Calculations on monoclinic In1 N3 O6 Tl2 (C2) with r2SCAN yield a hole mass (harmonic mean over directions) of 1.671 m_e, a shear modulus (Hill average) of 8.97 GPa, a Young's modulus (Hill average) of 23.97 GPa, a Poisson's ratio (Hill average) of 0.335, a longitudinal speed of sound in a polycrystal of 2.527 km/s and a transverse speed of sound in a polycrystal of 1.258 km/s.